ordered Cd0.75Zn0.25S0.75Se0.25 [Ima2] | DFT-r2SCAN | mean atomic volume 25 Å^3/atom
Ge2VSbTe5 [P3m1], +0.5% [11-20] uniaxial strain | rev-vdW-DF2 | mean atomic volume 28 Å^3/atom
SnPbGe2 [Pmm2] | DFT-PBEsol | mean atomic volume 24 Å^3/atom
ordered Mg0.5Zn0.5Te [Pmc2_1] | DFT-PBE | mean atomic volume 32 Å^3/atom